Simulation summary

| Compound | System | Functional | Remark | 1σ width of the distribution of O K-edge absorption centroid shifts over 32 sites [eV] | Average defect-induced shift in the spectral centroid of the O K edge, same atom with and without the defect, for the 7 absorbing sites bonded to 2 Ga [eV] | O K-edge absorption centroid shift relative to the same atom without the defect, averaged over the 6 sites coordinated by 1 Ga and 1 Zn [eV] | O K-edge absorption centroid shift relative to the same atom without the defect, averaged over the 6 sites coordinated by 1 In and 1 Ga [eV] | O K-edge absorption centroid shift relative to the same atom without the defect, averaged over the 3 sites coordinated by 1 In and 2 Ga [eV] | O K-edge XANES centre-of-gravity shift relative to the defect-free host at the same atom, averaged over the 4 sites coordinated by 1 In, 1 Ga and 1 Zn [eV] |
|---|---|---|---|---|---|---|---|---|---|
| amorphous In-Ga-Zn oxide (In:Ga:Zn = 1:4:1) | hydroxyl's O at interstitial H (charge +1) | r²SCAN with a full core hole | such values missed their lab check; a learned potential made the glass; some sites include a lasting rearrangement of the glass | 0.27 | 0.74 | 0.96 | 1.03 | 0.98 | 0.97 |